Simulation summary

amorphous In-Ga oxide (In:Ga = 3:1), O atom (bonded to 4 In; 2.64 Å from the defect) at interstitial H (charge -1; as H on metal; nearest metals In at 1.8 Å, In at 1.9 Å, In at 3.0 Å, In at 3.1 Å and In at 3.1 Å) by LAK on r2SCAN geometries (remark: such values missed their lab check; a learned potential made the glass; usually not the lowest form at this charge) → ¹⁷O quadrupolar coupling constant C_Q -2.26 MHz
a free-standing (0001) film of 7 cation layers cut from α (corundum, R-3c) Al2O3, indexed on a 4.8 × 4.8 × 13.0 Å cell, 2×2 cell, bare, doped with 2 N for O and 1 O vacancy per 78 Å² cell, dopants in the outermost cation layer by LDA on r2SCAN+rVV10 geometries (remark: not checked against measurements) → dopant solution energy referenced to NH3 (taken up) and H2O (released) 4.115 eV per N, Δ(E_vac,near − E_vac,far) on doping (faces near to and far from the dopants) 0.57 eV
Si3N4 (space group P63/m), cleavage on the (11-21) plane, β-Si3N4-type structure, a corrugated cut whose sides interlock by 0.52 Å, with Si outermost on both sides by HSE06 on r2SCAN geometries (remark: not checked against measurements; a lower structure may be missing; may depend on the slab's thickness) → work of cleavage into two relaxed (1×1) surfaces 5.77 J/m2
hydroxylated MgO(111), with 13.1 bridging OH per nm², reaction O-H* + ZnEt2 → O-ZnEt* + C2H6 (first ligand exchange), lateral cell size 0.91 nm² by r2SCAN+rVV10 → d(Zn–O) of the new bond in the product 1.82 Å
diamond cubic Si (space group Fd-3m), In on Si's site next to interstitial Co, charge 0, spin 1, about C3v symmetry, nucleus: In with 4 Si at 2.47 to 2.59 Å and 1 Co at 2.57 Å, part of the defect, 2.57 Å from the atom with the most spin by r2SCAN on HSE06 geometries → net spin within the atom's Voronoi cell 0.069 electrons
SiH2CH3 adsorbed on the Si-terminated (110) face of Mo3Si after preadsorption of 7.4 CH3 species per nm², lateral cell area: 1.35 nm² by r2SCAN+rVV10//rev-vdW-DF2 (remark: the same calculation in rev-vdW-DF2 missed its lab check on clean surfaces; the layer has a lower arrangement that the search missed) → ΔEf (vs. CH4(g), SiH4(g), H2(g)) -0.30 eV, change in adsorption energy relative to the clean surface (positive = weaker binding) 0.90 eV
SiH2I2* → SiH2I* + I* step on Si-terminated NiSi2(111) at a PF3 precoverage of 1.7 nm⁻², lateral cell area: 1.15 nm² by harmonic transition-state theory on r2SCAN+rVV10//rev-vdW-DF2 (remark: the same calculation in rev-vdW-DF2 missed its lab check on clean surfaces' barriers; an adsorbed state may be short-lived; only an estimate, as no saddle converged) → log10(k1/s⁻¹), forward step, T = 200 °C 10.6, log10(k1/s⁻¹), forward step, T = 300 °C 11.0, log10(k1/s⁻¹), forward step, T = 400 °C 11.2, log₁₀(k_−1/s⁻¹), reverse step, per site with θ = 1 for each reacting adsorbate, T = 300 °C -1.4
AlN(10-10) with coadsorbed NH2 and H, one on each first-layer Al and N atom, respectively, intact adsorbed WF6, surface coverage 1.08 nm⁻² by r2SCAN on r2SCAN+rVV10 geometries (remark: at best metastable, as a reacted form is lower; a bond of the surface opens) → ΔE_vac relative to the adsorbate-free surface 2.01 eV
MgZnO2 (space group Pmc21), K on Mg's site, an ordered alloy by DFT-HSE06 (remark: not checked against measurements) → PL band width W(300 K) for electron capture by the 0 state 0.60 eV
WF6(ads) on clean Nb(110), not dissociated, surface concentration 0.81E14 cm-2 by r2SCAN+rVV10 (remark: this method missed its lab check; partly dissociated, with a bond stretched by over 18%; at best metastable, as a reacted form is lower in r2SCAN+rVV10) → Ead (negative values indicate attraction to the surface) -3.16 eV
monoclinic ZrO2 (space group P21/c), Zn on Zr's site, charge -1, spin 1/2, about C1 symmetry, nucleus: O with 3 Zr at 2.07 to 2.18 Å, 2.39 Å from the atom with the most spin by r2SCAN on HSE06 geometries (remark: this charge is never the stable one) → e²qQ/h for ¹⁷O -2.63 MHz, net spin within the atom's Voronoi cell 0.186 electrons
the aqueous conversion of [Fe(C4H5O6)(H2O)4]⁺ (octahedral, quintet, ligand bound by 1 alcohol OH and 1 carboxyl O, protonated at alcohol O, carboxyl O and coordinated alcohol O) to [Fe(C4H5O6)(H2O)3]⁺ (octahedral, quintet, ligand bound by 1 alcohol OH and 2 carboxyl O, protonated at alcohol O, carboxyl O and coordinated alcohol O), balanced by liquid water; ligand, in any protonation state: L-tartrate by LC-ωPBE-D3(BJ)/SMD//B3LYP-D4 with no outer waters (remark: not checked against measurements) → ΔG°(25 °C) 6.3 kJ mol⁻¹